Simulation summary

| Compound | Symmetry | Case | Functional | Remark | Result |
|---|---|---|---|---|---|
| monoclinic WMo$_3$S$_2$Se$_6$ | #6 | neutral missing Mo atom (V$_\text{Mo}$) (site 3 of 3), 24-atom simulation cell | HSE06 hybrid DFT | doubtful: the cell, or its vacuum, may be too small for this result | theoretical widest gap in the density of states around E$_F$ 0.322 eV; theoretical gap between the highest occupied and lowest unoccupied levels 0.322 eV |
| Ti2Mn2Ir2GaSi | P-4m2 | - | r2SCAN meta-GGA | - | density of states within about 0.4 eV of the Fermi energy 0.542 states/eV per atom; spin polarization ratio near the Fermi energy -71.83 %; maximum local spin moment 0.608 μ_B |
| monoclinic GaB$_2$As$_2$Sb | #8 | neutral missing As atom (V$_\text{As}$), 30-atom simulation cell | r2SCAN meta-GGA | doubtful: a label or description may not fit the structure that was computed | density of states within about 0.4 eV of the Fermi energy 0.143 states/eV per atom |
| Be2GeSiAs4 | I-4 | - | r2SCAN meta-GGA | - | harmonic mean of the directional hole effective masses 0.219 m_e; G$_{Hill}$ 60.70 GPa; Young's modulus (Voigt–Reuss–Hill average) 145.6 GPa; elastic constant C$_{11}$ 140.5 GPa; elastic constant C$_{12}$ 50.83 GPa; elastic constant C$_{13}$ 50.09 GPa |